Crystal  Space group  Functional  6s-projected local density of states at the Fermi level per eV per bismuth atom  6p-projected local density of states at the Fermi level per eV per bismuth atom  4d-projected local density of states at the Fermi level per eV per zirconium atom  2p-projected local density of states at the Fermi level per eV per nitrogen atom  3p-projected local density of states at the Fermi level per eV per sulfur atom
BiZr$_4$N$_2$S  P$\bar{6}$m2  r²SCAN  0.007  0.36  0.71  0.061  0.059